According to WC, intermetallic PdPb2 [I4/mcm] has a density of states within about 0.2 eV of the Fermi level of 0.504 states/eV per atom. According to DFT (PBE), CrFeB2 (chromium iron boride) [Pmc21] has a density of states within about 0.2 eV of the Fermi level of 0.707 states/eV per atom, a spin polarisation near the Fermi level of -3.38 % and a largest spin moment on one atom of 1.605 μB.